DFT results

Crystal; Space group; Functional; Highest longitudinal-optic (LO) polar mode frequency [cm⁻¹]
Ba3 S2 Se1; Immm; r2SCAN and r2SCAN+rVV10; 242